Simulation summary

formula & space group & system & theory & remark & result \\
\hline
MoMnIrGe & #216 & ε_[001] = +2%, uniaxial & SevenNet-l3i5 (machine-learned potential) & - & strain-induced change in total energy 0.254 meV per atom; longitudinal stress in uniaxial tension (+) or compression (−) 0.211 GPa \\
B1 aluminum nitride & - & ε_[110] = -3%, uniaxial & MEAM (force field) & - & strain-induced change in total energy 13.93 meV per atom; longitudinal stress in uniaxial tension (+) or compression (−) -17.95 GPa \\
SrSb₄O₆Br₂ & #139 & -1.5% (001) biaxial strain & r²SCAN+D3(BJ)-ATM & - & strain-induced change in total energy 5.033 meV per atom; average of the two in-plane principal stresses (tension taken as positive) -3.028 GPa \\
β-tellurium trioxide & - & shear strain of +4.5% between the [11̄00] and [112̄0] directions & SevenNet-l3i5 (machine-learned potential) & - & strain-induced change in total energy 7.558 meV per atom; shear stress component 4.430 GPa \\
Sr₄Te₃ & #166 & ε_[11̄00] = -1.6%, uniaxial & GAM & - & strain-induced change in total energy 1.364 meV per atom; longitudinal stress in uniaxial tension (+) or compression (−) -0.544 GPa \\
Ge5C7 & Cm & -2.4% biaxial strain in the (001) plane & LDA & doubtful & strain-induced change in total energy 15.57 meV per atom \\
Li8SnGeO8 & Amm2 & +1.5% shear strain between [010] and [001] & rigid-ion Morse (force field) & - & strain-induced change in total energy 0.229 meV per atom; shear stress component 0.467 GPa \\
ilmenite-type lithium niobate & - & ε_[11̄00] = +2.25%, uniaxial & r²SCAN & - & strain-induced change in total energy 2.558 meV per atom; longitudinal stress in uniaxial tension (+) or compression (−) 3.410 GPa \\
Sn₄S₆SeTe & #160 & shear strain of +5.4% between the [112̄0] and [0001] directions & r²SCAN & - & strain-induced change in total energy 6.073 meV per atom; shear stress component 1.413 GPa \\
Pd₄AuIn & #12 & -0.8% (001) biaxial strain & PET-OMAD-S (machine-learned potential) & - & strain-induced change in total energy 1.286 meV per atom; average of the two in-plane principal stresses (tension taken as positive) -1.666 GPa \\
CeLi₂In & #123 & shear strain of +4.5% between the [001] and [100] directions & PET-OMat-S (machine-learned potential) & - & strain-induced change in total energy 4.337 meV per atom; shear stress component 1.360 GPa \\
SnSi₇C₃Ge₅ & #160 & shear strain of +2.25% between the [11̄00] and [112̄0] directions & PET-OMat-S (machine-learned potential) & - & strain-induced change in total energy 1.374 meV per atom; shear stress component 1.092 GPa \\
wolframite-type MgWO4 & P2/c & +0.75% uniaxial strain along [100] & PET-OMAD-S+D3(BJ) (machine-learned potential) & - & strain-induced change in total energy 0.288 meV per atom; longitudinal stress in uniaxial tension (+) or compression (−) 1.148 GPa \\
Sc2Al3BN6 & R3 & +3% biaxial strain in the (0001) plane, other dimensions held & r²SCAN & - & strain-induced change in total energy -18.90 meV per atom; average of the two in-plane principal stresses (tension taken as positive) 8.726 GPa \\
Sc₃In₂N₅ & #71 & +3% (100) biaxial strain & r²SCAN & - & strain-induced change in total energy 27.97 meV per atom; average of the two in-plane principal stresses (tension taken as positive) 12.01 GPa \\
CoSn₄ & #125 & -0.5% (001) biaxial strain & PBEsol & - & strain-induced change in total energy 0.614 meV per atom; average of the two in-plane principal stresses (tension taken as positive) -0.975 GPa \\